| formula | symmetry | theory | remark | result |
|---|---|---|---|---|
| TiFeRuSi | F4̄3m | r2SCAN | signs depend on the cell's orientation | d14 0.2 pC/N |
| Ca₂GaAlO₅ | Ima2 | r2SCAN | signs depend on the cell's orientation | d15 -4.2 pC/N; d24 -0.2 pC/N; d31 -5.4 pC/N; d32 1.3 pC/N; d33 4.8 pC/N |
| Ag₂BeSnS₄ | I4̄ | r2SCAN | signs depend on the cell's orientation | d14 15.1 pC/N; d15 -0.4 pC/N; d31 2.2 pC/N; d36 3.4 pC/N |
| Cd₂TeSe | R3m | r²SCAN+rVV10 and r²SCAN | signs depend on the cell's orientation | d15 -4.2 pC/N; d22 -2.5 pC/N; d31 -1.8 pC/N; d33 4.2 pC/N |
| ZnIn2S4 | P63mc | r²SCAN+rVV10 and r²SCAN | signs depend on the cell's orientation | d15 -6.7 pC/N; d31 1.1 pC/N; d33 -18.0 pC/N |
| MgZnSe₂ | I4̄2d | r²SCAN+rVV10 and r²SCAN | signs depend on the cell's orientation | d14 4.8 pC/N; d36 5.8 pC/N |
| Ni₂FeTaO₆ | R3 | r²SCAN+U and HSE06 | signs depend on the cell's orientation | d11 0.2 pC/N; d14 3.6 pC/N; d15 18.7 pC/N; d22 3.9 pC/N; d31 0.2 pC/N; d33 2.3 pC/N |
| Al₃CrO₆ | Pc | r²SCAN+U and HSE06 | signs depend on the cell's orientation | d31 0.4 pC/N; d32 0.0 pC/N; d33 -1.1 pC/N; d35 0.3 pC/N |
| Mo₂Se₃S | P6̄m2 | r²SCAN+rVV10 and r²SCAN | signs depend on the cell's orientation | d22 0.0 pC/N |
| SrGa2O4 | P21 | r2SCAN | signs depend on the cell's orientation | d34 3.9 pC/N; d36 -2.5 pC/N |
| Ba₂V₃O₉ | P2₁ | PBEsol+U | signs depend on the cell's orientation | d14 -4.0 pC/N; d16 3.0 pC/N; d21 16.4 pC/N; d22 -10.1 pC/N; d23 0.7 pC/N; d25 0.4 pC/N |
| Sr₆AlMo₃O₁₄ | C2 | r²SCAN+U and HSE06 | signs depend on the cell's orientation | d14 1.9 pC/N; d16 0.5 pC/N; d21 -0.1 pC/N; d22 -0.7 pC/N; d23 0.0 pC/N; d25 0.4 pC/N |